Simulation summary

r2SCAN meta-GGA predicts that an O atom (bonded to 1 In, 1 Ga and 1 Zn; to 2 In, 1 Ga and 1 Zn without the defect; 3.05 Å from the defect) at an O vacancy holding one H (charge -1; as H on metal; the missing O was bonded to 1 In, 1 Ga and 2 Zn; nearest metals Zn at 1.9 Å, Ga at 1.9 Å, Zn at 2.4 Å, In at 3.2 Å and Ga at 3.4 Å) in amorphous In-Ga-Zn oxide (In:Ga:Zn = 3:1:2) (remark: such values missed their lab check; a learned potential made the glass; it may ionize in a larger cell; metals trap two of the electrons, and in HSE06 such forms are almost never as stable as charge +1) has a C_Q (e²qQ/h) of ¹⁷O of 4.11 MHz and an EFG asymmetry parameter η of 0.59.
r2SCAN on HSE06 geometries gives P on Si's site in beta-Si3N4 (P63/m) (charge 0, spin 1/2, about C1 symmetry, nucleus: N with 1 P at 1.68 Å and 2 Si at 1.74 to 1.76 Å, 1.68 Å from the atom with the most spin) (remark: this charge is never the stable one; in a test radical the isotropic part was over 25% off the all-electron value) a ¹⁴N isotropic hyperfine coupling constant of 53.7 MHz and a ¹⁴N anisotropic hyperfine constant b (A∥ = a + 2b) of 2.25 MHz.
BEEF-vdW on rescaled rev-vdW-DF2 geometries predicts that Al/Ni-terminated NiAl(110) with one outermost Al atom replaced by Ge (remark: the same calculation in rev-vdW-DF2 missed its lab check on pure metals) has an energy to replace one aluminum atom with germanium using the elemental solids as reservoirs of 0.23 eV and a segregation energy E$_{seg}$ with respect to the same type of site at a depth of 4.2 Å (negative if this site is favoured) of -0.90 eV.
ωB97M-V/SMD//B3LYP-D4 predicts that Ge–H oxidation in Ge(SiH$_{3}$)$_{2}$(OH)–H (SiGe cluster model) by H$_{2}$O$_{2}$(aq) (3 further explicit waters, etchant at 1 mol/L, one-step oxidation) (remark: this method missed its lab check; the change with temperature is unreliable; B3LYP-D4 and ωB97M-V disagree, so the saddle may be misplaced; probably too high, as this functional overestimates saddles with a long O-O bond; ωB97M-V's barriers for Ge and SiGe are far above those from measured etch rates) has a ΔG‡ at 80 °C (maximum rise in G from the reactants or any prior minimum) of 164.0 kJ mol⁻¹ and a log10 of the per-bond transition state theory rate in s⁻¹ at 80 °C in 1 M etchant of -11.4.